First-principles data

Calculations on the 24 Zn atoms in amorphous mixed oxide of indium, gallium and zinc in the atomic proportions 1:3:2 (melt-quench model no. 5, without defects) with DFT-r2SCAN (remark: not checked against measurements; a learned potential made the glass) yield a one-sigma scatter of initial-state 1s BE shifts among Zn atoms of 0.24 eV, a lowest Zn 1s binding energy relative to the mean over Zn atoms (initial state) of -0.47 eV and a largest upward shift of the Zn 1s core-level binding energy from its site-averaged value (initial-state model) of 0.37 eV.